Calculated properties

W2NiCuAl4 (Pmmm) was studied in r2SCAN, where its mass density equals 9.002 g/cc, its mean nearest-neighbour (NN) spacing equals 2.579 Å and its mean W–neighbor distance (14 nearest neighbors) equals 2.920 Å.
CoRuNiGa3 (I4/mmm) was studied in PBEsol, where its mass density equals 9.637 g/cc, its mean nearest-neighbour (NN) spacing equals 2.511 Å, its unit-cell parameter a equals 4.148 Å, its lattice parameter c equals 17.14 Å, its mean Co–neighbor distance (8 nearest neighbors) equals 2.527 Å and its mean Ru–neighbor distance (8 nearest neighbors) equals 2.527 Å.
HfRe2S3Se2Te (Cm) was studied in r²SCAN+rVV10, where its mass density equals 8.304 g/cc, its mean nearest-neighbour (NN) spacing equals 2.470 Å, its unit-cell parameter a equals 17.17 Å, its cell length b equals 3.344 Å, its lattice parameter c equals 6.812 Å and its ∠(a, c) of the conventional cell equals 107.5 degrees.
Sc2SbAsS6 (Pm) was studied in r²SCAN+D3(BJ), where its mass density equals 3.572 g/cc, its mean nearest-neighbour (NN) spacing equals 2.475 Å, its unit-cell parameter a equals 6.659 Å, its cell length b equals 3.674 Å, its lattice parameter c equals 9.101 Å and its ∠(a, c) of the conventional cell equals 90.50 degrees.
Within HSE06+D3, SiGe3S4Se4 (P1) is found to have a mass density of 3.493 g/cc, a mean nearest-neighbour (NN) spacing of 2.231 Å, a unit-cell parameter a of 6.320 Å, a cell length b of 6.849 Å, a lattice parameter c of 7.948 Å and a mean Si–neighbor distance (4 nearest neighbors) of 2.203 Å.
Within r2SCAN, Mg3ZnCd6S2Te8 (P1) is found to have a mass density of 4.968 g/cc, a mean nearest-neighbour (NN) spacing of 2.650 Å, a unit-cell parameter a of 7.723 Å, a cell length b of 7.723 Å, a lattice parameter c of 11.88 Å and an average Mg nearest-neighbor distance of 2.450 Å.
Within r2SCAN, Cs2Rb2Cd4SbAs3 (I4mm) is found to have a mass density of 5.283 g/cc, a mean nearest-neighbour (NN) spacing of 3.094 Å, a unit-cell parameter a of 6.689 Å, a lattice parameter c of 17.33 Å, a mean Sb–neighbor distance (4 nearest neighbors) of 2.945 Å and a mean As–neighbor distance (4 nearest neighbors) of 2.832 Å.
Within r2SCAN, TaV3O10 (P1) is found to have a mass density of 5.451 g/cc, a mean nearest-neighbour (NN) spacing of 1.746 Å, a unit-cell parameter a of 4.718 Å, a cell length b of 5.369 Å, a lattice parameter c of 6.511 Å and a mean Ta–neighbor distance (6 nearest neighbors) of 1.994 Å.